DFT results

DFT-HSE06 gives cubic TaMo3C4 in Pm-3m, cubic a calculated band-gap energy of 0.00 eV. DFT-HSE06 gives tetragonal AuAg2SiSe4 in I-42m, tetragonal a calculated band-gap energy of 0.00 eV. DFT-HSE06 gives W3GeSi5 in I4mm a calculated band-gap energy of 0.00 eV. HSE03 gives Hf3SSe3Te2 in Cm a calculated band-gap energy of 0.28 eV. DFT-r2SCAN gives Zr2ZnGa in Fmmm a calculated band-gap energy of 0.00 eV. DFT-PBEsol predicts that tetragonal LaAu2Ag2 in I4/mmm, tetragonal has a calculated band-gap energy of 0.00 eV. GW (G0W0 from r²SCAN) predicts that beta-SrHN has a calculated band-gap energy of 3.43 eV. BEEF-vdW gives the (110) surface of Gd2AgZn in P4/mmm (5.1 Å film) a calculated band-gap energy of 0.00 eV. r²SCAN+rVV10 predicts that orthorhombic Ni2SnSb in Pbcm, orthorhombic has a calculated band-gap energy of 0.00 eV. HISS+SOC gives a nanosheet of orthorhombic SiTe in Cmc2_1, orthorhombic (1-layer) a calculated band-gap energy of 1.42 eV. In experiments on bulk SiTe (amorphous), the optical gap is 1.24 eV (mobility edge to mobility edge transition, pump-probe reflectivity). DFT (LDA) predicts that orthorhombic Pb2CdS3 in Cmcm, orthorhombic has a calculated band-gap energy of 0.35 eV. HISS predicts that the (010) facet of orthorhombic TaVGe in Pnma, orthorhombic (film 3.4 angstroms in thickness) has a calculated band-gap energy of 0.00 eV. DFT-HSE06 predicts that tetragonal Ca2Ag2CoO2S2 in I4/mmm, tetragonal has a calculated band-gap energy of 0.00 eV. HSE12s predicts that the (100) facet of orthorhombic AlB2PAs2 in Imm2, orthorhombic (film 7.0 angstroms in thickness) has a calculated band-gap energy of 1.28 eV. HSE12s gives the (001) facet of monoclinic Ti2V2C3 in C2/m, monoclinic (film 14.8 angstroms in thickness) a calculated band-gap energy of 0.00 eV. DFT (LDA) gives orthorhombic CoPt5 in Cmmm, orthorhombic a calculated band-gap energy of 0.00 eV.